{"formula": "Pt3B", "sg": "P2221", "xc": "PBEsol", "DOS near EF (about ±0.4 eV) [states/eV per atom]": 0.473}
{"formula": "Ta₂WCo₅", "sg": "Pmmm, orthorhombic", "xc": "PET-OMat-S (machine-learned potential)", "average volume per atom [A^3/atom]": 13}